| Formula | Space group | Method | Remark | Result |
|---|---|---|---|---|
| trigonal MgCl2 (0001)/cubic GaP (110) heterostructure | - | r2SCAN+rVV10 with HSE06 band edges | - | hole barrier from the film into the substrate -3.26 eV; electron barrier from the substrate into the film 1.53 eV |
| Fm-3m CaF2(110) on Cmc21 Ge2ON2(110) | - | r2SCAN+rVV10 with HSE06 band edges | - | hole barrier from the film into the substrate -2.90 eV; electron barrier from the substrate into the film 2.13 eV |
| intermetallic V8ZnAl | P4/mmm | a learned potential, on a structure that the potential relaxed and DFT didn't | - | V_MLIP (MLIP-relaxed geometry, not DFT-relaxed) 13.85 A^3/atom; MLIP formation energy (MLIP-relaxed structure, no DFT relaxation) -0.057 eV per atom; MLIP energy above competing phases (MLIP-relaxed structure, no DFT relaxation) 24 meV per atom |
| rhombohedral Ti2O3 (0001) on top of orthorhombic YAlO3 (110) | - | r2SCAN+rVV10 | this method failed a lab check: work of separation | separation work 2.00 J/m2 |
| intermetallic Mg2IrAl2 | P4/nmm | DFT (PBEsol) | - | theoretical density 4.73 g/cm^3; E_compound − E_competing phases 286 meV per atom; electronic DOS g(EF) 0.74 per eV per atom |
| SrNiTeO6 | P312 | r2SCAN meta-GGA | - | high-frequency dielectric constant ε∞ (r2SCAN) 4.74 |
| hexagonal WB2 (10-12) on top of cubic PbS (100) | - | r2SCAN+rVV10 | this method failed a lab check: work of separation | separation work 1.53 J/m2 |
| Fm-3m ZrC(100) on Fm-3m BaSe(100) | - | r2SCAN+rVV10 | - | shortest interatomic distance across the interface 3.04 Å; interfacial dipole energy 0.905 eV |
| cubic BaS (100) on top of pyroxene-type BiGaO3 (100) | - | r2SCAN+rVV10 | - | separation work 0.808 J/m2; shortest interatomic distance across the interface 2.56 Å; interfacial dipole energy -0.215 eV |
| cubic BaF2 (110)/zinc-blende ZnTe (110) heterostructure | - | r2SCAN+rVV10 with HSE06 band edges | - | hole barrier from the film into the substrate -5.04 eV; electron barrier from the substrate into the film 1.76 eV |
| zinc-blende BeTe (110)/tetragonal PbTiO3 (100) heterostructure | - | r2SCAN+rVV10 with HSE06 band edges | - | hole barrier from the film into the substrate 1.41 eV; electron barrier from the substrate into the film 0.936 eV |
| fluorite CaF2 (110) on top of monoclinic Y2SiO5 (20-1) | - | r2SCAN+rVV10 | - | separation work 1.00 J/m2; shortest interatomic distance across the interface 2.16 Å; interfacial dipole energy -1.52 eV |
| intermetallic Er2RuIr(210) surface | P4/mmm | r2SCAN meta-GGA | - | vacuum work function 3.14 eV |
| δ-Ni2Si (001)/antifluorite Na2Te (110) | - | r2SCAN+rVV10 with HSE06 band edges | this method failed a lab check: a barrier's change between two metals on one substrate | n-type SBH 0.869 eV; p-type SBH 1.85 eV |
| CdSe/Cd0.3125Mg0.6875Se heterojunction, (001) orientation, at the in-plane lattice constant of InP | - | HSE06 + spin-orbit coupling | - | electron barrier from the first layer into the second layer 0.847 eV; hole barrier from the first layer into the second layer 0.543 eV; computed Eg(first layer) 1.30 eV; computed Eg(second layer) 2.69 eV |
| orthorhombic AlGaN2 (110) [wurtzite (10-10)] on top of orthorhombic ZnSiN2 (100), coincidence cell 2 | - | r2SCAN+rVV10 | - | separation work 4.56 J/m2; shortest interatomic distance across the interface 1.78 Å; interfacial dipole energy -0.497 eV |
| cubic ScPd3 (100) on top of cubic SrTiO3 (100) | - | r2SCAN+rVV10 | - | shortest interatomic distance across the interface 2.04 Å; interfacial dipole energy 2.82 eV |
| 2D heterostructure Mo0.5W0.5Se2/HfS2 | - | r2SCAN+rVV10 with HSE06 band edges | - | electron barrier from the bottom layer into the top layer 1.17 eV |
| Fm-3m MgS(100) on P42/nmc HfO2(101), fit 4 | - | r2SCAN+rVV10 | - | separation work 0.745 J/m2; shortest interatomic distance across the interface 2.01 Å; interfacial dipole energy -0.340 eV |
| rock-salt KF (100)/monoclinic AlGa3N4 (010) [wurtzite (11-20)] heterostructure | - | r2SCAN+rVV10 with HSE06 band edges | - | hole barrier from the film into the substrate -4.46 eV; electron barrier from the substrate into the film 0.204 eV |
| perovskite GdScO3 (001)/orthorhombic CsS (011) heterostructure | - | r2SCAN+rVV10 with HSE06 band edges | 4f levels left out | hole barrier from the film into the substrate -0.778 eV; electron barrier from the substrate into the film 2.80 eV |
| InAs0.875Sb0.125/AlSb heterojunction, (001) orientation, at the in-plane lattice constant of In0.875Al0.125As | - | HSE06 + spin-orbit coupling | - | electron barrier from the first layer into the second layer 1.28 eV; hole barrier from the first layer into the second layer -0.0801 eV; computed Eg(first layer) 0.138 eV; computed Eg(second layer) 1.33 eV |
| CuSn2As3 (copper tin arsenide) | Cc | r2SCAN meta-GGA | - | work of adhesion on sapphire(0001) (r2SCAN) 0.43 J/m2 |
| P4/nmm BiOCl(001) on R-3m LaCuO2(01-12) | - | r2SCAN+rVV10 | - | separation work 0.500 J/m2; shortest interatomic distance across the interface 2.64 Å; interfacial dipole energy 0.852 eV |
| Ge/In0.1875Al0.8125As on GaAs(110) | - | HSE06 + spin-orbit coupling | - | hole barrier from the first layer into the second layer 0.979 eV; computed Eg(first layer) 0.711 eV; computed Eg(second layer) 1.78 eV |
| rock-salt ErAs (100)/cubic ZnS (110) | - | r2SCAN+rVV10 with HSE06 band edges | this method failed a lab check: a barrier's change between two metals on one substrate; 4f levels left out | n-type SBH 1.48 eV; p-type SBH 1.92 eV |
| monolayer WSe2 on TaS2 | - | r2SCAN+rVV10 with HSE06 band edges | this method failed a lab check: a barrier's change between two contacts, against spectra | n-type SBH 1.91 eV; p-type SBH -0.159 eV |
| Mo2Ni3P (molybdenum nickel phosphide) | Fd-3m | r2SCAN meta-GGA | - | enthalpy of formation 0.30 eV per atom |
| Fm-3m KCl(110) on P63/m Ba4Ta2O9(0001), fit 2 | - | r2SCAN+rVV10 | - | separation work 0.747 J/m2; shortest interatomic distance across the interface 2.46 Å; interfacial dipole energy 1.36 eV |
| monoclinic BaBiO3 (111) on top of tetragonal MgH2 (100) | - | r2SCAN+rVV10 | - | separation work 1.91 J/m2; shortest interatomic distance across the interface 0.985 Å; interfacial dipole energy -0.437 eV |
| cubic Nb3Ge (100) on top of hexagonal BN (0001), coincidence cell 2 | - | r2SCAN+rVV10 | this method failed a lab check: work of separation | separation work 0.522 J/m2 |
| fcc Al (100) on top of scheelite CaWO4 (001), coincidence cell 2 | - | r2SCAN+rVV10 | this method failed a lab check: work of separation | separation work 0.603 J/m2 |